DFT results

crystal; case; functional; remark; result
third intermediate in the aqueous cleavage of the Si-N bond of Si(NH2)2(OH)-NHSiH3 (a cluster model of silicon nitride) by acid hydrolysis with H3O⁺; "4 further explicit waters, etchant at 1 mol/L, associative path; at this point: adduct"; ωB97M-V/SMD//B3LYP-D4; -; "Wiberg bond index (WBI) for the Si-N bond to the departing group 0.74; IAO charge on the central Si atom 1.79 e; q_IAO(leaving N) -1.18 e"
the third intermediate in the aqueous cleavage of the Si-N bond of SiF3-NHSi(NH2)3 (a cluster model of silicon nitride) by acid hydrolysis with H3O⁺; "3 further explicit waters, etchant at 1 mol/L, associative path; at this point: adduct"; ωB97M-V/SMD//B3LYP-D4; -; "Wiberg bond index (WBI) for the Si-N bond to the departing group 0.44; IAO charge on the central Si atom 2.02 e; q_IAO(leaving N) -0.97 e; Wiberg bond order of the new Si–O bond 0.70"
third intermediate in the aqueous cleavage of the Si-N bond of SiF3-NHSiF3 (a cluster model of silicon nitride) by F⁻; "3 further explicit waters, etchant at 1 mol/L, associative path; at this point: adduct"; ωB97M-V/SMD//B3LYP-D4; -; "Wiberg bond index (WBI) for the Si-N bond to the departing group 0.34; IAO charge on the central Si atom 1.97 e; q_IAO(leaving N) -1.00 e; Wiberg bond order of the new Si–O bond 0.59"
second transition state in the aqueous cleavage of the Si-N bond of Si(NHSiH3)2(NH2)-NHSiH3 (a cluster model of silicon nitride) by HO2⁻ (keeping its O-O bond); "3 further explicit waters, etchant at 1 mol/L, associative path; at this point: H transfer"; ωB97M-V/SMD//B3LYP-D4; -; "Wiberg bond index (WBI) for the Si-N bond to the departing group 0.47; IAO charge on the central Si atom 1.67 e; q_IAO(leaving N) -1.07 e"
third transition structure along the aqueous pathway for NH₃-facilitated Si–N scission by water in silicon nitride modeled as a Si(NHSiH₃)(NH₂)₂-NH₂ cluster; "3 further explicit waters, etchant at 1 mol/L, associative path; at this point: Si-N breaks"; ωB97M-V/SMD//B3LYP-D4; -; "Wiberg bond index (WBI) for the Si-N bond to the departing group 0.17; IAO charge on the central Si atom 1.76 e; q_IAO(leaving N) -0.82 e"
first intermediate, acid hydrolysis (H₃O⁺, aq.) of the Si-N bond of Si(NH₂)₃-NH₂, silicon nitride cluster; "4 further explicit waters, etchant at 1 mol/L, associative path; at this point: adduct"; ωB97M-V/SMD//B3LYP-D4; a structure keeps a stray imaginary mode; "Wiberg bond index (WBI) for the Si-N bond to the departing group 0.83; IAO charge on the central Si atom 1.72 e; q_IAO(leaving N) -1.04 e; Wiberg bond order of the new Si–O bond 0.42"
third transition state in the aqueous cleavage of the Si-N bond of Si(NH2)2(OH)-N(SiH3)2 (a cluster model of silicon nitride) by HF with H3PO4; "3 further explicit waters, etchant at 1 mol/L, its parts already together, associative path; at this point: Si-F forms and 2 H transfers"; ωB97M-V/SMD//B3LYP-D4; -; "Wiberg bond index (WBI) for the Si-N bond to the departing group 0.70; IAO charge on the central Si atom 1.79 e; q_IAO(leaving N) -1.33 e; WBI of the forming Si–F bond 0.11"
third transition state in the aqueous cleavage of the Si-N bond of Si(NHSiH3)2(NH2)-NHSiH3 (a cluster model of silicon nitride) by OH⁻ with N(CH3)4⁺; "3 further explicit waters, etchant at 1 mol/L, its parts already together, associative path; at this point: Si-N breaks"; ωB97M-V/SMD//B3LYP-D4; -; "Wiberg bond index (WBI) for the Si-N bond to the departing group 0.23; IAO charge on the central Si atom 1.73 e; q_IAO(leaving N) -0.97 e"
third intermediate along the aqueous HF etching pathway of silicon nitride, modeled as Si-N bond cleavage in the SiF₃-N(SiH₃)₂ cluster; "4 further explicit waters, etchant at 1 mol/L, associative path; at this point: adduct"; ωB97M-V/SMD//B3LYP-D4; -; "Wiberg bond index (WBI) for the Si-N bond to the departing group 0.41; IAO charge on the central Si atom 1.97 e; q_IAO(leaving N) -1.09 e; Wiberg bond order of the new Si–O bond 0.44"
second intermediate in the aqueous cleavage of the Si-N bond of Si(NH2)2(OH)-N(SiH3)2 (a cluster model of silicon nitride) by F⁻ with NH4⁺; "3 further explicit waters, etchant at 1 mol/L, its parts already together, associative path; at this point: adduct"; ωB97M-V/SMD//B3LYP-D4; -; "Wiberg bond index (WBI) for the Si-N bond to the departing group 0.67; IAO charge on the central Si atom 1.84 e; q_IAO(leaving N) -1.35 e; Wiberg bond order of the new Si–F bond 0.57"
first transition state in the aqueous cleavage of the Si-N bond of Si(OPO(OH)2)(OH)2-NHSiH3 (a cluster model of nitride in phosphoric acid) by H3PO4 with H3O⁺; "3 further explicit waters, etchant at 1 mol/L, its parts already together, associative path; at this point: Si-O forms and H transfer"; ωB97M-V/SMD//B3LYP-D4; -; "Wiberg bond index (WBI) for the Si-N bond to the departing group 0.53; IAO charge on the central Si atom 1.90 e; q_IAO(leaving N) -0.94 e; WBI of the forming Si–O bond 0.14"
second intermediate in the aqueous cleavage of the Si-N bond of Si(NH₂)₂(OH)-NHSiH₃ (a cluster model of silicon nitride) by water; "6 further explicit waters, in pure water, associative path; at this point: adduct"; ωB97M-V/SMD//B3LYP-D4; -; "Wiberg bond index (WBI) for the Si-N bond to the departing group 0.76; IAO charge on the central Si atom 1.76 e; q_IAO(leaving N) -1.19 e"